Mg2Cr5C3 (R-3m) / r²SCAN (remark: the magnetic order is undecided) / net magnetic moment: 0.20 μB per atom
trigonal Al7C (P321) / r²SCAN / density: 2.85 g/cm³ / energy above competing phases: 74 meV/atom / cohesive energy: 4.08 eV/atom / states at Fermi level: 0.28 per eV per atom
La2MoO6 (I-42m), (116) surface / r²SCAN (remark: perhaps lowered by a distortion) / surface energy: 0.65 J/m²
tetragonal Co2Rh4Be3Al2 (I4/mmm) / PBEsol / volume: 11.2 Å³ per atom
orthorhombic GaSnTaO6 (Pnc2) / r2SCAN+rVV10 / formation energy: -2.45 eV per atom
Na3Mg2Mo3O8 (I213) / r2SCAN+U, by a search for non-collinear orders / net moment with spins free to turn: 0.00 μB per formula unit
orthorhombic SrZnTe2 (P2_12_12_1) / r²SCAN / volume: 36.7 Å³ per atom
orthorhombic YFeC (Pnma) / r²SCAN / shear modulus: 48 GPa / Young's modulus: 126 GPa
monoclinic NiMnIn2O6 (P2_1/c) / r2SCAN+U / shear modulus: 87 GPa / Young's modulus: 227 GPa
tetragonal GeTcO4 (I4_1md) / r²SCAN / volume: 10.2 Å³ per atom
triclinic Rh2GeS5 (P-1) / r2SCAN+rVV10 / density: 4.95 g/cm³ / energy above competing phases: 112 meV/atom / cohesive energy: 4.33 eV/atom
Pt3Se2 (Pnnm) / r2SCAN+rVV10 / density: 13.49 g/cm³ / energy above competing phases: 20 meV/atom / cohesive energy: 5.06 eV/atom / states at Fermi level: 0.34 per eV per atom